| crystal | system | functional | remark | log10 of an upper bound on the high-pressure rate constant in s⁻¹ (200 °C) | log10 of an upper bound on the high-pressure rate constant in s⁻¹ (300 °C) | log10 of an upper bound on the high-pressure rate constant in s⁻¹ (400 °C) |
|---|---|---|---|---|---|---|
| the gas-phase reaction Ru(thd)2(CO)2 → Ru(thd)2(CO) + CO | thd: 2,2,6,6-tetramethyl-3,5-heptanedionato | a collision-limit estimate on ωB97M-V//PBE0-D3(BJ) | not checked against measurements | -0.1 | 3.1 | 5.3 |